Simulation summary

Calculations on brownmillerite Sr2In2O5 with HISS yield a theoretical smallest direct gap of 3.025 eV.
With DD-RSH-CAM, we obtain for CsBrF6 (caesium hexafluorobromate) (R-3m) (cell parameters taken from CsClF6) a theoretical smallest direct gap of 7.768 eV.
With r²SCAN, we obtain for La3Si2N3O4 (I-4m2) a formation energy of -2.42 eV per atom.
With HSE06, we obtain for PbO2 (lead(IV) oxide) (C2/m) a theoretical band gap of 0.92 eV. Experimentally, PbO2 (β, P42/mnm) has an optical gap of 1.7 eV.
With PBEsol, we obtain for Cs2NaIrCl6 (P-3m1) a formation energy of -1.48 eV per atom.
With WC, we obtain for LiMoOsAl (F-43m) (remark: without LO-TO splitting) a highest zone-center phonon of 477 cm⁻¹.
Calculations on Pb2Zn2BiSbF2 (P4mm) with LDA yield a density of states within about 0.2 eV of the Fermi level of 0.185 states/eV per atom.
With HSE06, we obtain for Ru2Al3 (I4/mmm) (+2% strain applied along the [100] axis) (remark: without LO-TO splitting) a highest zone-center phonon of 424 cm⁻¹.
With LDA, we obtain for Mg3Au2In (P4/mmm) a density of states within about 0.2 eV of the Fermi level of 0.263 states/eV per atom.
With LDA+SOC, we obtain for RuIr2 (I4/mmm) (on the lattice of RuPt2) a density of states within about 0.2 eV of the Fermi level of 0.942 states/eV per atom and a mean Fermi velocity of 5.502 10⁵ m/s.
With MACE-MPA-0 (machine-learned potential), we obtain for Zr2Cd3 (P4/nmm) a lowest optical phonon at the zone centre (negative if imaginary) of 33.55 cm⁻¹.
With r²SCAN, we obtain for Ag2PS4 (I-42m) a density of states within about 0.2 eV of the Fermi level of 0.484 states/eV per atom.
Calculations on InGa3As4 (Pmm2) (+0.5% biaxial strain in the (010) plane) with HSE06 (remark: without LO-TO splitting) yield a highest zone-center phonon of 265 cm⁻¹.
With PET-MAD-S 1.6 (machine-learned potential), we obtain for TaNbVSi6 (P2) a volume of 13.7 Å³ per atom.
Calculations on HfZrGe2O8 (Cm) with PBEsol yield a volume of 12.3 Å³ per atom.
With r²SCAN, we obtain for CaMg3Ta2N6 (P1) (on the lattice of CaMg3As2N6) a mean distance to the nearest neighbour of 1.953 Å and a mean distance from the Ta site to its 4 nearest neighbours of 1.921 Å.
Calculations on CoPtCu10 (C2/m) with r²SCAN yield a lowest optical phonon at the zone centre (negative if imaginary) of 96.86 cm⁻¹.
Calculations on CV2 (P-3m1) (+3% strain applied along the [0001] axis) with AM05 yield a lowest optical phonon at the zone centre (negative if imaginary) of 223.2 cm⁻¹.
With HSE06, we obtain for Ba2SrAl2AsP3 (Cm) a volume of 26.8 Å³ per atom.
With r²SCAN, we obtain for PtPd (Pmmn) (remark: without LO-TO splitting) a highest zone-center phonon of 207 cm⁻¹.
With PET-MAD-S 1.6 (machine-learned potential), we obtain for LiC2N2Br (C2/m) a formation energy of 0.07 eV per atom.
With PET-MAD-S 1.6 (machine-learned potential), we obtain for ZrNbSb (I4/mmm) (+2% biaxial strain in the (100) plane, other dimensions held) an energy relative to the unstrained cell of 13.16 meV/atom and a mean in-plane stress, positive in tension of 4.840 GPa.
With r²SCAN, we obtain for BaMgRh2N2 (P4/mmm) a lowest optical phonon at the zone centre (negative if imaginary) of -118.0 cm⁻¹.
With HSE06, we obtain for ordered Mg0.5Cd0.5Cu (I4/mmm) (cell parameters taken from MgAgCu2) a theoretical band gap of 0.00 eV.